Calculated properties

1. Ti2W5 [Fmmm]: LAK (remark: doubtful: it includes the strain energy of another functional's geometry) formation energy from the elements 0.03 eV per atom
2. LuNaSSe [I41md], +0.5% strain applied along the [110] axis: PBE+D3 cell volume per atom 22.4 Å³/atom